{"formula": "Zr2ZnN", "sg": "P63/mmc", "xc": "DFT (PBEsol)", "calculated density [g/cc]": 6.83, "energy above the lowest-energy combination of other phases [meV/atom]": 108, "N(EF) [per eV per atom]": 0.43}
{"formula": "Er₄CdS₇", "sg": "Cm, monoclinic", "xc": "r2SCAN+rVV10", "calculated density [g/cc]": 6.42, "energy above the lowest-energy combination of other phases [meV/atom]": 29, "expt.": "Er4CdS7 (monoclinic, C2/m): density 6.57 g/cm³ (X-ray)"}
{"formula": "Sn₂Te₃", "sg": "P-3m1, trigonal", "xc": "optB86b-vdW", "calculated density [g/cc]": 6.49, "energy above the lowest-energy combination of other phases [meV/atom]": 27, "N(EF) [per eV per atom]": 0.41}
{"formula": "Mg4Te3Se", "sg": "Pmn21", "xc": "r2SCAN+rVV10", "calculated density [g/cc]": 3.69, "energy above the lowest-energy combination of other phases [meV/atom]": 11, "cohesive energy Ec [eV atom⁻¹]": 3.30}
{"formula": "Mg₁₆TiAl₁₂", "sg": "I-43m, cubic", "case": "no spin", "xc": "r2SCAN meta-GGA", "calculated density [g/cc]": 2.26, "cohesive energy Ec [eV atom⁻¹]": 2.62, "N(EF) [per eV per atom]": 0.436}
{"formula": "MnGa₂", "sg": "P-1, triclinic", "xc": "r2SCAN meta-GGA", "calculated density [g/cc]": 7.12, "energy above the lowest-energy combination of other phases [meV/atom]": 84, "cohesive energy Ec [eV atom⁻¹]": 3.07, "N(EF) [per eV per atom]": 0.47}
{"formula": "LiCd₂InTe₄", "sg": "I-42m, tetragonal", "xc": "r2SCAN+rVV10", "calculated density [g/cc]": 5.30, "energy above the lowest-energy combination of other phases [meV/atom]": -1, "cohesive energy Ec [eV atom⁻¹]": 2.75}
{"formula": "Ag₆GeO₄(SO₄)", "sg": "I4₁/amd, tetragonal", "xc": "r2SCAN meta-GGA", "calculated density [g/cc]": 6.55, "energy above the lowest-energy combination of other phases [meV/atom]": -15, "cohesive energy Ec [eV atom⁻¹]": 3.78, "N(EF) [per eV per atom]": 0.02}
{"formula": "LiSrP", "sg": "P6₃/mmc, hexagonal", "xc": "r2SCAN meta-GGA", "calculated density [g/cc]": 3.13, "energy above the lowest-energy combination of other phases [meV/atom]": -68, "cohesive energy Ec [eV atom⁻¹]": 3.41}
{"formula": "CaNdAlO₄", "sg": "I4mm, tetragonal", "xc": "r2SCAN+rVV10", "calculated density [g/cc]": 5.61, "energy above the lowest-energy combination of other phases [meV/atom]": 16, "expt.": "CaNdAlO4 (K2NiF4 type, I4/mmm): density 5.52 g/cm³"}
{"formula": "Sc5GeTe4", "sg": "I4/m", "xc": "r2SCAN meta-GGA", "calculated density [g/cc]": 5.42, "energy above the lowest-energy combination of other phases [meV/atom]": 27, "cohesive energy Ec [eV atom⁻¹]": 4.57, "N(EF) [per eV per atom]": 0.64}
{"formula": "Al₂Te₂Se", "sg": "Cc, monoclinic", "xc": "r2SCAN+rVV10", "calculated density [g/cc]": 4.31, "energy above the lowest-energy combination of other phases [meV/atom]": 20, "cohesive energy Ec [eV atom⁻¹]": 3.70}
{"formula": "Ca₂Pd₃Al", "sg": "R-3m, rhombohedral", "xc": "r2SCAN meta-GGA", "calculated density [g/cc]": 6.22, "energy above the lowest-energy combination of other phases [meV/atom]": -30, "N(EF) [per eV per atom]": 0.42}
{"formula": "U2NiGe2", "sg": "C2/m", "xc": "r2SCAN meta-GGA", "calculated density [g/cc]": 12.09, "energy above the lowest-energy combination of other phases [meV/atom]": 41, "cohesive energy Ec [eV atom⁻¹]": 5.10, "N(EF) [per eV per atom]": 0.69}
{"formula": "Bi₅CoFe₄O₁₅", "sg": "P1, triclinic", "xc": "r2SCAN+U", "calculated density [g/cc]": 7.71, "energy above the lowest-energy combination of other phases [meV/atom]": 16}
{"formula": "Pr₃Be₄Si₄", "sg": "Immm, orthorhombic", "xc": "r2SCAN meta-GGA", "calculated density [g/cc]": 4.88, "energy above the lowest-energy combination of other phases [meV/atom]": 56, "N(EF) [per eV per atom]": 0.25}
{"formula": "MgTe", "sg": "F-43m", "xc": "r2SCAN meta-GGA", "calculated density [g/cc]": 3.71, "energy above the lowest-energy combination of other phases [meV/atom]": -525, "expt.": "MgTe (wurtzite, P63mc): density 3.85 g/cm³"}
{"formula": "Ca₂MgPd₂", "sg": "Immm, orthorhombic", "xc": "DFT (PBEsol)", "calculated density [g/cc]": 4.78, "energy above the lowest-energy combination of other phases [meV/atom]": -18, "N(EF) [per eV per atom]": 0.43}
{"formula": "Cu₃TaSe₂S₂", "sg": "Cmm2, orthorhombic", "xc": "r2SCAN meta-GGA", "calculated density [g/cc]": 5.68, "energy above the lowest-energy combination of other phases [meV/atom]": -2, "cohesive energy Ec [eV atom⁻¹]": 4.49}
{"formula": "ScPtZn", "sg": "Cmcm, orthorhombic", "xc": "r2SCAN meta-GGA", "calculated density [g/cc]": 9.89, "energy above the lowest-energy combination of other phases [meV/atom]": -71, "cohesive energy Ec [eV atom⁻¹]": 4.73, "N(EF) [per eV per atom]": 0.45}
{"formula": "Sm₂Pd₄Ga₃", "sg": "C2/m, monoclinic", "xc": "r2SCAN meta-GGA", "calculated density [g/cc]": 9.38, "energy above the lowest-energy combination of other phases [meV/atom]": 71, "N(EF) [per eV per atom]": 0.58}
{"formula": "lanthanum diarsenide (LaAs₂)", "sg": "P2₁/c, monoclinic", "xc": "r2SCAN meta-GGA", "calculated density [g/cc]": 6.28, "energy above the lowest-energy combination of other phases [meV/atom]": -12, "cohesive energy Ec [eV atom⁻¹]": 4.46, "expt.": "LaAs2 (high-temperature LaAs2 type (above 750 C), C2/c): density 6.389 g/cm³ (B2/b setting, gamma = 135.16 deg, X-ray diffraction)"}
{"formula": "As₄Te₃S₃", "sg": "P2₁/m, monoclinic", "xc": "r2SCAN+rVV10", "calculated density [g/cc]": 4.95, "energy above the lowest-energy combination of other phases [meV/atom]": 81, "cohesive energy Ec [eV atom⁻¹]": 2.92, "N(EF) [per eV per atom]": 0.02}
{"formula": "Mo₃Si₄", "sg": "I4/mmm, tetragonal", "xc": "r2SCAN meta-GGA", "calculated density [g/cc]": 6.94, "energy above the lowest-energy combination of other phases [meV/atom]": 34, "cohesive energy Ec [eV atom⁻¹]": 5.48, "N(EF) [per eV per atom]": 0.24}
{"formula": "neodymium scandate (NdScO₃)", "sg": "Pnma, orthorhombic", "xc": "PBE0", "calculated density [g/cc]": 6.10, "energy above the lowest-energy combination of other phases [meV/atom]": -31, "expt.": "density 6.122 g/cm³ (perovskite, from unit-cell volume)"}
{"formula": "Sc4Sb3Te", "sg": "Cmmm", "xc": "r2SCAN+rVV10", "calculated density [g/cc]": 5.56, "energy above the lowest-energy combination of other phases [meV/atom]": 8, "cohesive energy Ec [eV atom⁻¹]": 4.68, "N(EF) [per eV per atom]": 0.29}
{"formula": "Pt₂Al", "sg": "Pmma, orthorhombic", "xc": "r2SCAN meta-GGA", "calculated density [g/cc]": 15.80, "energy above the lowest-energy combination of other phases [meV/atom]": -14, "cohesive energy Ec [eV atom⁻¹]": 5.89, "N(EF) [per eV per atom]": 0.17}
{"formula": "YPt4", "sg": "Imma", "xc": "DFT (PBEsol)", "calculated density [g/cc]": 17.24, "energy above the lowest-energy combination of other phases [meV/atom]": 32, "N(EF) [per eV per atom]": 0.65}
{"formula": "NbAs₃O₈", "sg": "Pc, monoclinic", "xc": "r2SCAN meta-GGA", "calculated density [g/cc]": 5.07, "energy above the lowest-energy combination of other phases [meV/atom]": 85, "cohesive energy Ec [eV atom⁻¹]": 4.79}
{"formula": "Be3As2", "sg": "P-3m1", "xc": "r2SCANh", "calculated density [g/cc]": 4.29, "energy above the lowest-energy combination of other phases [meV/atom]": 191}
{"formula": "BaSrTa₂O₇", "sg": "Immm, orthorhombic", "xc": "r2SCAN meta-GGA", "calculated density [g/cc]": 7.31, "energy above the lowest-energy combination of other phases [meV/atom]": -12, "cohesive energy Ec [eV atom⁻¹]": 6.93}
{"formula": "CoAl6Ge2", "sg": "P-62m", "xc": "OFR2", "calculated density [g/cc]": 4.31, "N(EF) [per eV per atom]": 0.18}